First-principles data

## titanium monosilicide [No. 65], H_{i}^0, 32-atom supercell, Ti-rich conditions
DFT-r2SCAN results
E_form: 0.7 eV

## InTi2C MAX phase, C_{i}^0, 32-atom supercell, referenced to the pure elements
DFT-PBEsol results
E_form: 2.7 eV

## MoWN2 [P-6m2], neutral W-on-Mo antisite, 32-atom cell, from the pure elements
PET-MAD-S 1.6 (machine-learned potential) results
E_form: 0.5 eV

## lithium orthosilicate [No. 2], Va_{Li}^0 (site 1 of 4), 54-atom supercell, referenced to the pure elements
DFT-PBEsol results
remark: doubtful: it includes the strain energy of another functional's geometry
E_form: 4.9 eV

## Mo3CrN4 [P-6m2], neutral H interstitial, 32-atom cell, from the pure elements
DFT-PBEsol results
E_form: 1.4 eV

## Na2Si2Se5 [Cmcm], neutral H interstitial, 36-atom cell, from the pure elements
DFT-PBE results
remark: doubtful: it includes the strain energy of another functional's geometry
E_form: 2.2 eV

## Ta2NbAl9 [C2/m], neutral Al vacancy (site 2 of 4), 24-atom cell, from the pure elements
DFT (LDA) results
E_form: 2.8 eV

## bismuth oxysulfide [No. 139], S_{Bi}^0, 25-atom supercell, referenced to the pure elements
DFT-r2SCAN results
remark: doubtful: it includes the strain energy of another functional's geometry
E_form: 3.4 eV

## InTe [Fm-3m], neutral O interstitial, 32-atom cell, In-rich
MACE-MPA-0 (machine-learned potential) results
E_form: -1.0 eV

## ZrGa2-type Al2Ti, Va_{Ti}^0, 36-atom supercell, Ti-rich conditions
DFT-PBE results
E_form: 2.1 eV

## ordered MgSn0.5Ge0.5O3 [No. 146], Va_{Sn}^0, 40-atom supercell, referenced to the pure elements
DFT-PBEsol results
remark: doubtful
E_form: 10.6 eV

## NiAs-type PtSn [P63/mmc], neutral Sn vacancy, 32-atom cell, Sn-rich
DFT-r2SCAN results
E_form: 2.4 eV

## Si2GeN4 [P21/m], neutral Ge vacancy, 28-atom cell, from the pure elements
PET-OMat-S (machine-learned potential) results
E_form: 8.8 eV

## Al2AsSb [P-4m2], neutral Al vacancy (next to 4 As), 32-atom cell, from the pure elements
SCAN results
remark: doubtful: it includes the strain energy of another functional's geometry
E_form: 4.0 eV

## Cs2Mg2Br3I3 [P-6m2], neutral Cs vacancy (site 2 of 2), 30-atom cell, from the pure elements
MACE-MPA-0 (machine-learned potential) results
E_form: 3.1 eV

## GaInNAs [No. 156], In_{Ga}^0, 36-atom supercell, referenced to the pure elements
DFT-r2SCAN results
remark: doubtful: it includes the strain energy of another functional's geometry
E_form: -0.3 eV